Calculated properties

Formula & Symmetry & System & Theory & Remark & Result \\
\hline
TiRu(100) surface & Pm-3m & slab thickness 15.3 Å, surface cell 1×1, ions relaxed, plane spacing d = 1.53 Å at the cut, as-cut terminations Ti and Ru, Ru side, Ti atom at depth 1.25 Å (outermost atom at 0) & DFT (r2SCAN) & r2SCAN probably overstates the clean faces' magnetism & outward displacement from the bulk site 0.07 Å; lateral displacement from the bulk site 0.00 Å; Bader charge 1.40 e; shortest Ti-Ru distance 2.503 Å; atomic magnetic moment 0.00 μB \\
titanium mononitride & Fm-3m & kink in the [010]-oriented step on the (100) surface, no reconstruction, vicinal (13 -1 3) cell with kinks every 6.3 Å along the step and 9.1 Å terraces, kink missing 0.5 N atoms compared with bulk plus terraces, mean over N with coordination number 5 at a 2.53 Å cutoff & DFT-PBEsol & - & outward displacement from the bulk site (normal to the vicinal surface) 0.04 Å; mean change in its bond lengths from the bulk -0.4 % \\
tungsten & Im-3m & step edge parallel to [010] between (100) terraces, 11-fold coordinated W atom (neighbors within 3.28 Å) on the stepped (701) surface with 11.1 Å wide terraces and unreconstructed single-layer steps & DFT-PBEsol & - & outward displacement from the bulk site (normal to the vicinal surface) 0.02 Å; mean change in its bond lengths from the bulk -0.9 %; centre of its occupied d states (relative to the Fermi level) -2.54 eV \\
zirconium dioxide(010) surface & P2$_1$/c & monoclinic baddeleyite (a < b < c, β = 99°), 15.7 Å thick slab, 1×1 surface cell relaxed, cut across a 0.08 Å interplanar gap, symmetric O termination, O atom lying 1.84 Å beneath the outermost atom & DFT (r2SCAN) & may depend on the slab's thickness; the slab may have begun to change phase, so it may depend on the thickness & outward displacement from the bulk site 0.79 Å; lateral displacement from the bulk site 0.88 Å; Bader charge -1.38 e; shortest O-Zr distance 2.146 Å \\
aluminum & Fm-3m & kink in the [011]-oriented step on the (100) surface, 9-fold coordinated Al site (neighbors within 3.41 Å) on vicinal (29 -5 3) with 10.3 Å wide terraces and a kink–kink distance of 11.4 Å, no reconstruction & DFT-PBEsol & - & outward displacement from the bulk site (normal to the vicinal surface) 0.11 Å; mean change in its bond lengths from the bulk 1.1 % \\
BeCu(100) surface & Pm-3m & slab thickness 16.0 Å, surface cell 1×1, ions relaxed, plane spacing d = 1.34 Å at the cut, as-cut terminations Cu and Be, Be side, Cu atom at depth 1.12 Å (outermost atom at 0) & DFT (r2SCAN) & - & outward displacement from the bulk site 0.02 Å; lateral displacement from the bulk site 0.00 Å; Bader charge -2.11 e; shortest Cu-Be distance 2.198 Å \\
lead(II) selenide(100) surface & Fm-3m & topmost Se site, optimized 1×1 slab, 15.4 Å thick, cut between layers with spacing d = 3.09 Å, Pb + Se termination at both top and bottom & DFT (r2SCAN) & - & outward displacement from the bulk site -0.10 Å; lateral displacement from the bulk site 0.00 Å; Bader charge -0.95 e; shortest Se-Pb distance 2.928 Å \\
hafnium diselenide(0001) surface & P-3m1 & 1T polytype, 18.6 Å slab relaxed in a 1×1 surface cell, cleaved between atomic planes 3.10 Å apart, Se-terminated on both sides, Hf atom 1.56 Å below the topmost atom & r2SCAN+rVV10 & - & outward displacement from the bulk site 0.00 Å; lateral displacement from the bulk site 0.00 Å; Bader charge 2.03 e; shortest Hf-Se distance 2.667 Å \\